formula	system	functional	remark	result
(101̄0) LaCl₃ surface	reaction La* + 3 Cl* + 2 SMe2(g) → La vacancy + LaCl3(SMe2)2(g) at a top La atom (originally bonded to 8 Cl), surface area of 1.96 nm² per cell	ωB97M-V//r²SCAN+rVV10	not checked against measurements	overall reaction energy, normalised to the number of atoms removed 3.42 eV
reaction AlH2(acac)* → AlH(acac)* + H* on Al/Cu-terminated θ-CuAl2(101)	acac: acetylacetonate	rev-vdW-DF2	the surface itself rearranges	Al–H distance in the transition state, breaking bond 1.92 Å; abs(ν_imag) at the TS, rigid slab 116 cm-1; q_Bader(ads) at the TS -1.20 e; ZPE difference between transition state and initial state -0.04 eV
Si₂Cl₆ adsorbate on the Si termination of CoSi₂(111) with an existing PF₃ adlayer (1.8 PF₃ nm⁻²)	in-plane cell area 1.12 nm²	rev-vdW-DF2	-	Cl–Si bond length in the adsorbate 2.05 Å; d(Si–Si) in the adsorbate 2.35 Å
CH3CH2O adsorbed on Ru(0001) precovered with 0.6 cymene per nm²	1.59 nm² cell, cymene: p-cymene	rev-vdW-DF2	this method missed its lab check on clean surfaces	formation energy referenced to gas-phase CH₄, H₂O and H₂ 0.79 eV
interstitial H near the interface of monoclinic ZrO2(001) on amorphous SiO2	0.1 Å into the amorphous SiO2 from interface 1, bonded to 1 O at charge +1, bonded to 1 Si + 1 Zr at charge -1	HSE	one site in one model	spin-only total magnetic moment of the supercell, charge state -1 0.00 Bohr magnetons; shortest bond length of the H atom, to Si, charge state -1 1.573 Å; intrinsic atomic orbital (IAO) partial charge of H in charge state -1 -0.26 e
otherwise clean Ge(001)-2×1	reaction AsH2* → AsH* + H* (decomposition of an adsorbed fragment; the group's H moves to a surface Ge atom that is bonded to its site, and its As atom bonds to a surface Ge atom that is bonded to its site) at neighbouring atoms of two dimers in one row (Ge-AsH2 and Ge-H), 2.56 nm² cell	r²SCAN+rVV10	-	product-state bond length of the newly formed H–Ge bond 1.55 Å; product-state bond length of the newly formed As–Ge bond 2.48 Å
GaN (101̄0) face with all top gallium sites singly occupied by NH₂ and all top nitrogen sites singly occupied by hydrogen	surface N atom (bonded to 2 H and Ga, and to Hf of the adsorbate; 0.1 Å above the adsorbate-free surface's top heavy atom; one of 2 alike) beside intact adsorbed HfCl4, 1.01 nm⁻² coverage	r²SCAN ΔSCF on r²SCAN+rVV10 geometries	its lab check passed, but had no case like this	N 1s BE (vs. E_vac of the adsorbate-free surface, one-point calibration to experiment) 402.69 eV; E_B(N 1s) − E_B(substrate N 1s) 1.62 eV; N 1s initial-state shift vs. the substrate line 0.34 eV; N 1s core-level shift from the substrate line (final-state part only) 1.28 eV
O vacancy near the amorphous ZrO₂/amorphous Al₂O₃ interface	a-ZrO₂ side of interface 1, d = 5.4 Å	HSE	one site in one model; a metastable level; this method missed its lab check	(+1/0) charge transition level above the VBM of amorphous ZrO₂ 4.01 eV